the reaction RuCp2* → Ru(cyclo[CCHCHCHCH])(Cp)* + H* on Ru(0001) precovered with 10.1 O per nm², 1.59 nm² cell | optB88-vdW//rev-vdW-DF2 (remark: the same calculation in rev-vdW-DF2 missed its lab check on clean surfaces' barriers; includes a transfer of charge that depends on the cell, and is probably overstated; the barrier may be too low, as DFT didn't follow the whole path) | forward barrier E<sub>a</sub>,fwd, referenced to the adsorbed reactant 0.20 eV